Simulation summary

- sodium tin phosphide NaSnP in R$\bar{3}$m, (0001) face: r²SCAN+rVV10 surface energy σ 0.2 J m-2
- CoNi$_{4}$Sb$_{4}$Te in Cmcm: DFT-r2SCAN atomic volume 17 Å³ per atom
- calcium bismuth tantalum oxide Ca$_{2}$BiTaO$_{6}$ in R3: DFT-r2SCAN bulk modulus B 120 GPa
- In$_{2}$Al$_{2}$TeS$_{5}$ in P3$_{1}$: DFT-HSE06 net magnetization 0.0 μ_B/atom
- niobium aluminum carbide Nb$_{2}$Al$_{2}$C in P$\bar{3}$m1, (01$\bar{1}$2) face: DFT-r2SCAN surface energy σ 1.4 J m-2
- Fe2SiB2 in Cmmm: DFT-r2SCAN atomic volume 8 Å³ per atom
- intermetallic ScCo(111) surface in Pm$\bar{3}$m: DFT-r2SCAN surface energy σ 2.0 J m-2
- Si16S31 in P1: DFT-HSE06 computed energy gap 3.0 eV
- intermetallic ScPt$_{5}$Ga$_{2}$ in P4/mmm: DFT-r2SCAN net magnetization 0.0 μ_B/atom
- Ba4ZnInNb2O12 in P4/mmm: DFT-r2SCAN formation energy per atom -2.8 eV atom⁻¹
- CuMg4Zn12Be2AlTe20 in P1: DFT-r2SCAN volumetric mass density 5.10 g/cm³, E$_{hull}$ (compound itself excluded from the hull) 22 meV per atom, cohesive energy 2.74 eV atom⁻¹
- Zr$_{5}$CTe$_{3}$ in C2/m: DFT-r2SCAN atomic volume 23 Å³ per atom
- CuZnGa2Al(NH3)Se5S in Pmn21: rev-vdW-DF2 volumetric mass density 4.26 g/cm³, E$_{hull}$ (compound itself excluded from the hull) 55 meV per atom
- Ba3PO2N2F in C2/c: DFT-r2SCAN net magnetization 0.0 μ_B/atom
- Na$_{2}$CS$_{3}$ in C2/c: a fit to the RPA's screening (on r²SCAN's bands) range-separation parameter μ 1.20 Å⁻¹
- barium cerium nitride Ba$_{2}$CeN$_{2}$ in C2/m: r²SCAN+rVV10 largest atomic magnetic moment 0.53 Bohr magnetons, spontaneous magnetization 0.00 T, unsigned degree of spin polarisation at E$_{F}$ 0.00 %, energy by which FM order is favored over the best competing order -9 meV per magnetic atom
- nickel palladium boride Ni$_{9}$Pd$_{2}$B$_{10}$ in C2/m: DFT-PBEsol formation energy per atom -0.3 eV atom⁻¹
- T′-Pr2CuO4 in I4/mmm: DFT-r2SCAN (remark: 4f moments left out) net magnetization 0.0 μ_B/atom
- intermetallic BaCu$_{9}$Al$_{4}$ in Ima2: DFT-r2SCAN γ (most stable face and termination) 0.66 J m-2, WF of the most easily formed facet in its most stable termination 2.15 eV
- potassium lanthanum gold antimonide KLaAu$_{2}$Sb$_{2}$ in P6$_{3}$/mmc, (0001) face, another termination: DFT-r2SCAN surface energy σ 0.6 J m-2
- intermetallic TbPtSn(11$\bar{2}$1) surface in P$\bar{6}$2m: DFT-r2SCAN r²SCAN adsorption energy E$_{ads}$ of molecularly adsorbed CH$_{4}$ -0.26 eV
- xenotime-type LuAsO$_{4}$(310) surface: DFT-r2SCAN surface energy σ 0.9 J m-2
- ThTaMoO6 in P21/c, neutral Mo vacancy: r²SCAN+U+rVV10 change in total cell magnetization due to one vacancy 2 Bohr magnetons
- Ta3Mo2Si2N8 in P63/mmc: DFT-r2SCAN atomic volume 11 Å³ per atom
- cesium copper antimonide Cs$_{2}$Cu$_{7}$Sb$_{2}$ in P321: vdW-DF3-opt2 volumetric mass density 5.74 g/cm³, E$_{hull}$ (compound itself excluded from the hull) 151 meV per atom, total density of states (TDOS) at E$_{F}$ 0.48 per eV per atom
- beryllium gallium aluminum oxide BeGaAlO$_{4}$ in Pnma: DFT-r2SCAN formation energy per atom -2.8 eV atom⁻¹
- yttrium ruthenium silicide Y$_{3}$RuSi$_{3}$ in C2/m: DFT-r2SCAN formation energy per atom -0.9 eV atom⁻¹
- NaY$_{2}$OF$_{5}$ in P3m1: DFT-r2SCAN formation energy per atom -4.0 eV atom⁻¹
- lithium manganese chromium oxide LiMnCrO$_{4}$ in P4$_{1}$22: r²SCANh computed smallest direct band-gap energy E$_{g}$,dir 3.14 eV, volumetric mass density 4.37 g/cm³, E$_{hull}$ (compound itself excluded from the hull) -39 meV per atom
- potassium sodium tin oxide K$_{3}$NaSn$_{4}$O$_{6}$ in R3, (12$\bar{3}$2) face: DFT-r2SCAN surface energy σ 0.5 J m-2
- barium nickel niobium oxide Ba$_{2}$NiNbO$_{6}$ in P6$_{3}$/mmc: r²SCAN+U (remark: the crystal is unstable) reaction energy for O$_{2}$ evolution 1.73 eV per molecule
- strontium bismuth telluride Sr$_{5}$Bi$_{2}$Te$_{2}$ in R3: r²SCANh formation energy per atom -1.5 eV atom⁻¹